Simulation summary

| compound | symmetry | method | result |
|---|---|---|---|
| BeGeAsP | No. 9 | r2SCAN meta-GGA | atomic volume 18.6 Å3/atom |
| LaAsP | P21/c | r2SCAN+rVV10 | ΔEf -1.25 eV atom⁻¹ |
| ZrLi₂TeO₆ | No. 146 | r2SCAN+rVV10 | bulk modulus B0 137 GPa |
| GaZn₂NaTe₄ | No. 121 | HSE06 hybrid DFT | calculated Eg (direct) 1.87 eV; calculated SOC-corrected band gap 1.59 eV; density ρ 4.83 g/cc; signed distance to the hull of all other phases (positive above) 40 meV/atom |